DFT results

compound  symmetry  case  functional  theoretical band gap [eV]  experimental value
Hg2Cd3S3Se2  Imm2, orthorhombic  -  DFT-r2SCAN  0.5  -
Sn2TiTe2Se4  C2/m, monoclinic  -  SG4  0.0  -
C5H16N2O10P2  P-1, triclinic  -  DD-PBE0  7.6  -
TeAsI  P21/m  -  revPBE0  1.9  -
Pd3Cu2In2  R-3m, rhombohedral  -  DFT-PBEsol  0.0  -
CdSnBi2  Fm-3m, cubic  P = 6 GPa  MS-PBEl  0.0  -
Cu2In  C2/m  -  AM05  0.0  -
Sr2Zn4GeSi3  P-4m2, tetragonal  (001) biaxial strain, ε = -1%  PBEsol+D3  0.0  -
CdZr2Mo  P4/mmm, tetragonal  -  DFT-r2SCAN  0.0  -
PtCu2  C2/m, monoclinic  P = 16 GPa  HISS  0.0  -
Ti3TaC3  Cmcm, orthorhombic  +1.6% biaxial (010) strain at constant perpendicular cell length  DFT-r2SCAN  0.0  -
Ne  P6_3/mmc, hexagonal  -  DD-r2SCANH  22.7  Ne (solid, Fm-3m): band gap = 21.58 eV
ordered Zr0.5Ti0.5N  Cm, monoclinic  -  DFT-HSE06  0.0  -
hexagonal La2O3  P-3m1, trigonal  -  DFT-HSE06  5.3  band gap = 5.8 eV (hexagonal)
cubic BaFeO3  Pm-3m  -1.2% uniaxial strain along [111]  DFT-r2SCAN  0.0  -
ferruccite (NaBF4)  Cmcm  +2.4% uniaxial strain along [001]  HSE06@PBE  10.2  -
ordered Hf0.8Ti0.2C  R-3m, rhombohedral  fixed Ta4TiC5 cell  DFT-r2SCAN  0.0  -
TiIr2Ga  I4/mmm  -  DFT (LDA)  0.0  -
Y3ZrAs4  Cmmm, orthorhombic  -  DFT-HSE06  0.0  -
wurtz-stannite MgCu2SiSe4  -  uniaxially strained by -1% along [010]  DFT-HSE06  2.2  -
AlGeSb  P-3m1, trigonal  -  DFT-HSE06  0.0  -
CuS2C2O6Cl6  P-1, triclinic  -  mBEEF  0.0  -
In2Al4As3P3  P3m1, trigonal  (0001) biaxial strain, ε = +1.5%  revPBE0  2.4  -
AsSe2  R-3m, rhombohedral  fixed SbSe2 cell  vdW-DF-cx  0.0  -